{"compound": "xieite (FeCr2O4)", "method": "r²SCAN+U", "O vacancy formation energy E_vac at the surface [eV]": 4.29}
{"compound": "Na2TiMoO6", "space_group": "C2, No. 5", "system": "element: O", "method": "r2SCAN", "O vacancy formation energy E_vac at the surface [eV]": 3.73}
{"compound": "W7PoO24", "space_group": "P-1, No. 2", "system": "element: O", "method": "r²SCAN+U", "O vacancy formation energy E_vac at the surface [eV]": -0.29}
{"compound": "NbWO5", "space_group": "C2/c, No. 15", "method": "r²SCAN+U", "O vacancy formation energy E_vac at the surface [eV]": 3.88}
{"compound": "Mn2GeO6", "space_group": "P42/mnm, No. 136", "system": "element: O", "method": "r²SCAN+U", "O vacancy formation energy E_vac at the surface [eV]": 0.16}
{"compound": "α-V2O5", "system": "element: O", "method": "r²SCAN+U", "O vacancy formation energy E_vac at the surface [eV]": 1.89}
{"compound": "NaV2O4", "space_group": "Pmmn, No. 59", "system": "element: O", "method": "r²SCAN+U", "O vacancy formation energy E_vac at the surface [eV]": 4.78}
{"compound": "Co2Mn4O11", "space_group": "P-1, No. 2", "method": "r²SCAN+U", "O vacancy formation energy E_vac at the surface [eV]": 0.96}
{"compound": "NiTi(PO4)2", "space_group": "P21/m, No. 11", "system": "element: O", "method": "r²SCAN+U", "O vacancy formation energy E_vac at the surface [eV]": 4.16}
{"compound": "Ag2V2O7", "space_group": "C2/c, No. 15", "system": "element: O", "method": "r²SCAN+U", "O vacancy formation energy E_vac at the surface [eV]": 0.44}
{"compound": "GeV2MoO10", "space_group": "P21, No. 4", "system": "element: O", "method": "r²SCAN+U", "O vacancy formation energy E_vac at the surface [eV]": 2.71}
{"compound": "Sr3Ca3CuNi4O15", "space_group": "P1, No. 1", "system": "element: O", "method": "r2SCAN", "O vacancy formation energy E_vac at the surface [eV]": 0.19}
{"compound": "LiFeVO4", "space_group": "Imma, No. 74", "system": "element: O", "method": "r²SCAN+U", "O vacancy formation energy E_vac at the surface [eV]": 2.40}
{"compound": "CaAgMo2O8", "space_group": "C2, No. 5", "system": "element: O", "method": "r²SCAN+U", "O vacancy formation energy E_vac at the surface [eV]": -0.18}
{"compound": "Li2NiO3", "space_group": "Fddd, No. 70", "system": "element: O", "method": "r²SCAN+U", "O vacancy formation energy E_vac at the surface [eV]": 0.45}
{"compound": "tellurite (TeO2)", "system": "element: O", "method": "r2SCAN", "O vacancy formation energy E_vac at the surface [eV]": 2.70}
{"compound": "PbV2O7", "space_group": "R-3c, No. 167", "system": "element: O", "method": "r²SCAN+U", "O vacancy formation energy E_vac at the surface [eV]": 1.84}
{"compound": "NiFe2Si2O8", "space_group": "P21/c, No. 14", "system": "element: O, u: Fe 4", "method": "r²SCAN+U with 4 eV on Fe", "O vacancy formation energy E_vac at the surface [eV]": 2.48}
{"compound": "Sr8ScV3O16", "space_group": "P-1, No. 2", "system": "element: O", "method": "r²SCAN+U", "O vacancy formation energy E_vac at the surface [eV]": 3.80}
{"compound": "SrV10O15", "space_group": "Cmce, No. 64", "method": "r²SCAN+U", "O vacancy formation energy E_vac at the surface [eV]": 4.35}
{"compound": "KFeAs2O7", "space_group": "P21/c, No. 14", "system": "element: O, face: (0 0 1)", "method": "r²SCAN+U", "O vacancy formation energy E_vac at the surface [eV]": 1.28}
{"compound": "MgWO4", "space_group": "Cmmm, No. 65", "system": "element: O", "method": "r²SCAN+U", "O vacancy formation energy E_vac at the surface [eV]": 4.35}
{"compound": "Ba6Ca2La6AgW6O36", "space_group": "P-1", "system": "element: O", "method": "r²SCAN+U+rVV10", "O vacancy formation energy E_vac at the surface [eV]": 3.35}
{"compound": "LiGeVO4", "space_group": "Imma, No. 74", "system": "element: O", "method": "r²SCAN+U", "O vacancy formation energy E_vac at the surface [eV]": 3.31}